Simulation summary

## MgInAlO4 (Imma, #74), +1% [001] uniaxial strain
BLYP results
energy relative to the unstrained cell: 0.499 meV/atom
uniaxial stress, positive in tension: 1.346 GPa

## KBiRu2O6 (Imm2, #44), -4.5% axial strain along [001] at fixed cross-section
SevenNet-l3i5 (machine-learned potential) results
energy relative to the unstrained cell: 18.49 meV/atom
uniaxial stress, positive in tension: -11.37 GPa

## Br2Cl3F3 (Cm, #8), -2.4% [010] uniaxial strain
PET-MAD-S 1.6+D3(BJ) (machine-learned potential) results
energy relative to the unstrained cell: 0.739 meV/atom
uniaxial stress, positive in tension: -0.484 GPa

## HfTiSiGe (Pm), -3% biaxial strain in the (001) plane, other dimensions held
MACE-MPA-0 (machine-learned potential) results
energy relative to the unstrained cell: 35.71 meV/atom
mean in-plane stress, positive in tension: -12.47 GPa

## LiNbO3-type zinc metastannate, +2% axial strain along [11-20] at fixed cross-section
rigid-ion Morse (force field) results
energy relative to the unstrained cell: 4.122 meV/atom
uniaxial stress, positive in tension: 5.904 GPa

## CoAgCu (P3m1, #156), (0001) biaxial strain, ε∥ = -4.5%, ε⊥ = 0
MACE-MPA-0 (machine-learned potential) results
energy relative to the unstrained cell: 70.06 meV/atom
mean in-plane stress, positive in tension: -20.84 GPa

## GeSi3C3Sn (C2), +4.5% biaxial strain in the (001) plane
SCAN results
energy relative to the unstrained cell: 49.37 meV/atom
mean in-plane stress, positive in tension: 11.99 GPa

## Hf2TiSe6, nanosheet, uniaxial strain of +2% in the sheet plane, transverse to the shortest primitive vector, no Poisson relaxation
DFT-PBEsol results
energy relative to the unstrained cell: 2.611 meV/atom
uniaxial stress, positive in tension: 1.218 N/m

## Ba2STe (R-3m), -1.5% biaxial strain in the (0001) plane
PET-OMAD-S+D3(BJ) (machine-learned potential) results
energy relative to the unstrained cell: 2.825 meV/atom
mean in-plane stress, positive in tension: -0.866 GPa

## ordered Sc0.8Al0.2N (R-3m, #166), +2.4% [11-20]/[1-100] shear strain
DFT-PBE results
energy relative to the unstrained cell: 2.924 meV/atom
shear stress: 3.565 GPa

## ordered Hf0.75Zr0.25O2 (P-42m, #111), +1% [001] uniaxial strain
DFT-PBEsol results
energy relative to the unstrained cell: 0.993 meV/atom
uniaxial stress, positive in tension: 2.885 GPa

## hexagonal BaTiO3 (P63/mmc), -1% uniaxial strain along [1-100]
rigid-ion Morse (force field) results
energy relative to the unstrained cell: 0.848 meV/atom
uniaxial stress, positive in tension: -2.046 GPa